At the DFT (PBEsol) level, a Co atom occupying a Cr lattice site in trigonal CrMo3N4 (P-3m1) (1 in 4) shows an average DOS within approximately ±0.4 eV of the Fermi level of 0.478 states/eV per atom, an electron spin polarization in an energy window around EF of 0.88 %, a net spin magnetic moment per cell of 4.551 μB and a largest single-site spin moment (m_max) of 1.656 μB.

At the DFT-LDA level, NbWSe2Te2 (P3m1) (remark: doubtful: the average over energy may be far from the value at the Fermi level itself, and can even change the other way) shows an average DOS within approximately ±0.4 eV of the Fermi level of 0.458 states/eV per atom.

At the MACE-MPA-0 (machine-learned potential) level, KBiO3 (R-3) shows an isotropic shear modulus μ (Hill approximation) of 20.76 GPa, a modulus of elasticity (Hill average) of 54.04 GPa, an elastic constant C11 of 95.31 GPa, an elastic constant C12 of 47.22 GPa, an elastic constant C13 of 16.74 GPa and an elastic constant C33 of 70.59 GPa.

At the rev-vdW-DF2 level, trigonal ordered W0.5Mo0.5Se0.5Te1.5 (P-3m1) shows an a of 3.477 Å and a unit-cell edge length c of 27.66 Å.